| Crystal | System | Method | Remark | Mean atoms-in-molecules (AIM) charge on added F attached to 3 Al and sitting more than 0.6 Å below the highest of them [e] | Mean bond length d_F–Al of an added F atom bound to 3 Al with at least one of them over 0.6 Å higher than itself [angstrom] |
|---|---|---|---|---|---|
| surface-fluorinated α-Al2O3(0001) having 15.3 bridge-bonded F/nm² and then taking up 1.5 HF/nm² | cell area 1.37 nm² | r²SCAN+rVV10 | a rebuilt layer, which a real surface needn't reach | -0.93 | 1.948 |